GGA-PBEsol predicts that Sn2LiNa3O6 in P1 has a static relative permittivity of 7.3.